First-principles data

When a RuCoGeSi(100) slab in P2_1 (t_film = 9.2 Å) is calculated with DFT-PBEsol, the surface energy γ is 2.20 J/m².
We ran PBE+D3(BJ) on a sheet of Mo3SnTe8 in Pm (1 layer) and found that its cleavage energy is 0.58 J/m².
When Sb2STe2 in R3m is calculated with PBEsol+D3(BJ), the direction-averaged hole mass m_h (harmonic mean) is 0.173 mₑ.
We ran HSEsol on Hg2ZnS2Se in P3m1 and found that its theoretical min. direct gap is 0.318 eV.
When a PdIn2(010) slab in I4/mmm (t_film = 9.1 Å) is calculated with DFT-r2SCAN (remark: doubtful), the N(E) within ~0.2 eV of E_F is 0.451 states/eV per atom.
When the (001) surface of WMo2Si6 in C222 (19.7 Å film) is calculated with DFT-PBEsol, the surface energy γ is 2.21 J/m².
When SnSe2O6 in P2_1/c is calculated with B3LYP, the theoretical bandgap energy is 5.08 eV.
When a GaAl2P3(100) slab in I-4m2 (t_film = 3.9 Å) is calculated with DFT-PBE, the mean NN distance is 2.301 Å, the distance between the top and bottom atomic planes of the slab is 3.731 Å and the minimum nearest-neighbour distance is 2.300 Å.
We ran PBE+D3(BJ) on Sn14GeC in F-43m and found that its bulk modulus B_0 is 41 GPa.
When a chalcopyrite silver gallium disulfide(110) slab (t_film = 10.0 Å) is calculated with r2SCAN+D4, the surface energy γ is 0.59 J/m².
When an ordered HgSe0.4Te0.6(11-20) slab in R3m (t_film = 6.8 Å) is calculated with DFT-PBEsol, the electron affinity is 4.38 eV.
When an ultrathin sheet of Nb3SnSe6S2 is calculated with GFN1-xTB (tight binding) (remark: doubtful: the cell and its end members may not have kept one structure), the enthalpy of mixing from the two-dimensional end members Nb3SnS8 and Nb3SnSe8 of the same structure type is 12.28 meV per atom.
When TiMnZnPb in Pmm2 is calculated with PET-OMat-S (machine-learned potential), the heat of formation is 0.16 eV per atom.
When a neutral Ge-on-Si antisite (site 1 of 2) in Ge3Si2C3 in P3m1 (vs. pure elements, 32 atoms/cell) is calculated with DFT-PBE, the energy of formation is 0.70 eV.
We ran DFT (LDA) on Cu replacing Co in PtCoO2 delafossite (dopant: Cu, 25%) and found that its N(E) within ~0.4 eV of E_F is 0.572 states/eV per atom, its spin polarization ratio near the Fermi energy is -10.93 %, its cell spin magnetic moment is 1.528 Bohr magnetons and its largest atomic spin magnetic moment is 0.509 Bohr magnetons.
We ran DFT-PBE on erlichmanite (osmium(IV) sulfide) and found that its lattice parameter a is 5.661 Å, its density ρ is 9.311 g/cm³, its mean NN distance is 2.310 Å and its minimum nearest-neighbour distance is 2.284 Å. In experiments on it, a = 5.619 Å (cubic) and the density is 9.47 g/cm³ (cubic).